We ran MACE-MPA-0 (machine-learned potential) on C1 La1 O1 Sc1 (R3m) (remark: without LO-TO splitting) and found that its highest-frequency Γ mode without LO–TO splitting is 513 cm^-1.

When silver tetraiodomercurate (I-4) (+2.4% biaxial strain parallel to (001), zero out-of-plane strain) is calculated with DFT (PBEsol) (remark: without LO-TO splitting), the highest-frequency Γ mode without LO–TO splitting is 121 cm^-1.